Q: What does LDA on r2SCAN+rVV10 geometries give for a shorted capacitor of polar (Pca21) Hf0.5Zr0.5O2 (001) between Ti-ended TiN(111) electrodes (8 cation planes thick, ordered alloy, rock-salt TiN strained to fit the film, abrupt single-domain model, polarization counted from cubic fluorite, with 1/2 O added for each outermost cation at its top interface, polarized away from the top interface) (remark: not checked against measurements; the film became distorted at an interface)?
A: The normal component of the electric field within the film (negative if directed against the polarisation) is -2.0 MV/cm.

Task: estimate the LAK on r2SCAN geometries result for an O atom (bonded to 3 In; 3.90 Å from the defect) at two interstitial H from a split H2 (charge 0; as one H on metal and a hydroxyl; the metals nearest to either H are In at 1.7 Å, In at 2.7 Å, In at 2.8 Å, In at 2.9 Å and In at 3.2 Å) in amorphous In$_{2}$O$_{3}$ (remark: such values missed their lab check; a learned potential made the glass; includes a lasting rearrangement of the glass).
Answer: electric quadrupole coupling constant C_Q of the O-17 nucleus 5.77 MHz

Q: What does r2SCAN give for interstitial N in RuO2 (P42/mnm) (most stable site, N takes a site of O and pushes that atom out, N next to 1 O, host O displaced off the lattice sites) (remark: run without spin, though r2SCAN would give the crystal moments)?
A: The Bader charge on N is -0.24 e and the N Bader volume is 8.2 Å3.

Q: What does r2SCAN on rescaled PBEsol geometries give for a free-standing (100) nanofilm (thickness 2.94 nm) of Co (Fm$\bar{3}$m) (number of atomic layers: 17, T: 300 K, transport axis: [011]) (remark: not checked against measurements; a lower magnetic state may have been missed)?
A: The Sharvin conductance per unit width with E$_{F}$ shifted by -0.2 eV is 47.2 G₀/nm, the Sharvin conductance per unit width with E$_{F}$ shifted by -0.1 eV is 47.1 G₀/nm, the Sharvin conductance per unit width with E$_{F}$ shifted by +0.1 eV is 47.6 G₀/nm and the Sharvin conductance per unit width with E$_{F}$ shifted by +0.2 eV is 49.4 G₀/nm.

Task: estimate the r2SCAN+rVV10 result for an individual Ag adatom at the Re(0001) B-step with triangular microfacets (remark: this method missed its lab check on metal adatoms).
Answer: ΔE$_{ads}$ at the bottom of the step, from the free atom (negative for exothermic adsorption) -3.360 eV

Q: What does r2SCAN+rVV10//rev-vdW-DF2 give for HI adsorbed on Ru(0001) precovered with 1.3 dmbd per nm² (1.59 nm² cell, dmbd: 2,3-dimethylbutadiene) (remark: the same calculation in rev-vdW-DF2 missed its lab check on clean surfaces)?
A: The adsorption energy E$_{ads}$ (negative = bound) is -0.84 eV.

Q: What does rev-vdW-DF2 give for the reaction Co(Me-amd)2* → Co(CH3NC(CH3)NCH2)(Me-amd)* + H* on Co/Si-terminated CoSi(100) precovered with 3.8 I per nm² (1.56 nm² cell, Me-amd: N,N'-dimethylacetamidinate) (remark: this method missed its lab check on clean surfaces' barriers; the barrier may be far too high, as the path may not begin at the reactant's lowest pose; the search may have missed a lower arrangement of the layer)?
A: The forward barrier E$_{a}$,fwd, referenced to the adsorbed reactant is 2.03 eV.

Task: estimate the PBE0-D3(BJ)//ωB97X-D3(BJ) result for the gas-phase formation of MoClI$_{3}$ and HI from MoI$_{4}$ and HCl by protonolysis (remark: the same calculation in ωB97M-V missed its lab check on activation energies; part of the path wasn't followed, so the barrier may be higher).
Answer: TS enthalpy relative to isolated reactants (triplet surface, T = 298 K) 34.4 kJ/mol